Calculated properties

monoclinic alumina(100) on monoclinic InGa3N4(010) [wurtzite (11-20)] by r2SCAN+rVV10 with HSE06 band edges → Ev(Al2O3) - Ev(InGa3N4) -1.47 eV, Ec(Al2O3) - Ec(InGa3N4) 2.98 eV
tetragonal pentatungsten trisilicide (100)/4H silicon carbide (10-10) by r2SCAN+rVV10 → minimum atom–atom distance between film and substrate 2.01 Å, interface dipole potential step ΔV -0.56 eV
In0.25Al0.4375Ga0.3125N/GaN on GaN(0001) by HSE06+SOC → calculated bandgap of GaN 3.223 eV
Hf3Ge2 in contact with 3C-SiC(001) by DFT-r2SCAN → interfacial energy γ 1.65 J m⁻²